First-principles data

Na2NdSmS4 in P2/m was studied in HSE06 (remark: 4f levels left out), where its computed band gap Eg equals 3.08 eV.

Within r2SCAN, Ta4AmO11 in P6322, #182 is found to have an Am 6d electron count per atom (filled states) of 0.9, an EF-referenced center of mass of the occupied Am 6d partial DOS of -6.68 eV, an Am 5f electron count per atom (filled states) of 6.7, an EF-referenced center of mass of the occupied Am 5f partial DOS of -0.47 eV, a Ta 5d electron count per atom (filled states) of 2.3 and an EF-referenced center of mass of the occupied Ta 5d partial DOS of -7.62 eV.

Within r2SCAN, Fe3V2Si in P63/mmc, #194 is found to have a lightness in the CIE L*a*b* color space of 80, an a* coordinate in CIELAB color space of 0.00, a b* (CIELAB color) of -1 and a CIELAB chroma of 1.

La2Cu3ZnGe4 in P-4m2 was studied in r2SCAN, where its magnitude of e²qQ/h at the Zn site equals 6.14 MHz and its highest-frequency Zn NQR line equals 1.84 MHz.